First-principles data

PBEsol run on Na2MgZnB2N4 (C222, no. 21) finished: average ε∞ = 3.464, isotropically averaged refractive index n(λ → ∞) = 1.861
PBEsol run on sodium cyanide (NaCN) (Pnma, no. 62) finished: average ε∞ = 1.696, isotropically averaged refractive index n(λ → ∞) = 1.302 [experiment: NaCN (Fm-3m): refractive index = 1.45 (at 590 nm)]
PBEsol run on ordered Ba0.5Sr0.5O2 (Pmmm, no. 47), 1 + 1 superlattice finished: average ε∞ = 3.390, isotropically averaged refractive index n(λ → ∞) = 1.841
r2SCAN run on CsI2Cl (R-3m) finished: average ε∞ = 4.263, isotropically averaged refractive index n(λ → ∞) = 2.065
r2SCAN run on Rb2AgInBr4 (P2/m) finished: average ε∞ = 3.446, isotropically averaged refractive index n(λ → ∞) = 1.857
r2SCAN run on Li2CdI4 (Cmmm, no. 65) finished: average ε∞ = 4.167, isotropically averaged refractive index n(λ → ∞) = 2.041
PBEsol run on YSi2TaS8 (I-4m2, no. 119) (remark: doubtful) finished: average ε∞ = 9.778, isotropically averaged refractive index n(λ → ∞) = 3.127
PBEsol run on CdGa2Se2Te2 (C2, no. 5), on the lattice of MgGa2Se2Te2 (remark: doubtful) finished: average ε∞ = 9.304, isotropically averaged refractive index n(λ → ∞) = 3.050